DD-RSH-CAM predicts that a silver dopant on a lead site (AgPb) in PZT 50/50 in R3m (at the 3a Wyckoff position with 9 O nearest neighbours, average distance 2.77 Å) has a distance from the Ag atom to its nearest neighbour, O (charge +1) of 1.97 Å, a displacement of the Ag atom from the lattice site (charge +1) of 1.45 Å, a distance from the Ag atom to its nearest neighbour, O (charge -1) of 2.61 Å, a displacement of the Ag atom from the lattice site (charge -1) of 0.17 Å, a distance from the Ag atom to its nearest neighbour, O (charge -2) of 2.59 Å and a displacement of the Ag atom from the lattice site (charge -2) of 0.14 Å.